Ga1 In1 O4 Zn1 (#10), substitutional technetium impurity at the gallium site, Ga and Zn ordered in rows, charge +2, spin 1, about Cs symmetry, nucleus: In with 6 O at 2.13 to 2.26 Å, 3.67 Å from the atom with the most spin, mean of 2 alike by DD-PBE0 on HSE06 geometries (remark: the sign means little, as η is near 1) → quadrupole coupling eQVzz/h of ¹¹⁵In 157 MHz